Simulation summary

We ran optPBE-vdW on BiHSrZn [P3m1] and found that its electron effective mass m* is 0.03 m_e.

Experiment gives AlCuS2 (I-42d) an electron mass of 0.12 m_e (single crystal, exciton reflectivity analysis). We ran r2SCAN on AlCuS2 [P4_2/m] and found that its electron effective mass m* is 0.58 m_e.

We ran vdW-DF on HgPb4S5 [R-3m] (remark: doubtful) and found that its electron effective mass m* is 0.20 m_e.

When K2PtC6N6 [P-31m] is calculated with PBEsol, the electron effective mass m* is 4.07 m_e.

When CNNaO [Cmcm] (at 8 GPa) is calculated with LDA (remark: doubtful), the electron effective mass m* is 0.87 m_e.

As measured, O2Ti (anatase, I41/amd) has an electron mass of 1 m_e (approximate). We ran PBEsol on O2Ti [P6_3/mmc] and found that its electron effective mass m* is 0.99 m_e.

When C2N2S3 [Pnma] (at 8 GPa) is calculated with r2SCAN+D3(BJ) (remark: doubtful), the electron effective mass m* is 0.65 m_e.

When Al5As3Se3 [Pmm2] (at 1.5 GPa) is calculated with HSE06 (remark: doubtful), the electron effective mass m* is 0.32 m_e.

We ran r2SCAN+rVV10 on C3H9ClSi [P2_1/m] (at 0.5 GPa) and found that its electron effective mass m* is 0.53 m_e.

We ran rev-vdW-DF2 on HfS8SnTi2 [P3m1] (remark: doubtful: the gap is so narrow that the bands may be inverted) and found that its electron effective mass m* is 0.81 m_e.

We ran rev-vdW-DF2 on Br2GeLa2 [P-3m1] and found that its electron effective mass m* is 0.31 m_e.

We ran HSE06+D3(BJ) on C3H6N8 [P-1] (at 0.5 GPa) and found that its electron effective mass m* is 3.77 m_e.

When PtS7Sn3Te [R3m] (+1% uniaxial strain along [0001]) is calculated with SCAN, the electron effective mass m* is 0.58 m_e.

When Au4Sc4SeTe7 [R3m] is calculated with MN15-L, the electron effective mass m* is 0.36 m_e.

We ran mBJ on CdHgMgS3 [P3m1] and found that its electron effective mass m* is 0.24 m_e.

When S3Zr [Cmcm] (+1.5% uniaxial strain along [001], other dimensions held) is calculated with rev-vdW-DF2, the electron effective mass m* is 0.80 m_e.

When NiZnC4N4 [P42/mcm] is calculated with AM05 (remark: doubtful), the electron effective mass m* is 1.87 m_e.

As measured, CdS (phase not stated) has an electron mass of 0.21 m_e (averaged effective mass). When CdS [P3m1] is calculated with PBEsol, the electron effective mass m* is 0.11 m_e.

When Cu3S3TaTe [R3m] is calculated with PBEsol, the electron effective mass m* is 1.18 m_e.

We ran r2SCAN+D3(BJ) on C5H9NSe3S [P1] and found that its electron effective mass m* is 1.61 m_e.

We ran LDA on BCl5GeH3PSi [P2_1/m] (at 1 GPa) and found that its electron effective mass m* is 1.75 m_e.

When O2Si (amorphous) is measured, the electron mass is 0.5 m_e (film, tunnelling effective mass, thermally grown thin oxide, Fowler-Nordheim tunnelling). We ran PBEsol on keatite (O2Si) (+2.4% shear strain between [001] and [110]) and found that its electron effective mass m* is 0.53 m_e.

When BeIn2N4Si [I-42m] is calculated with LDA, the electron effective mass m* is 0.20 m_e.

When Br2H4K3Rb3 [C2] is calculated with HISS, the electron effective mass m* is 0.63 m_e.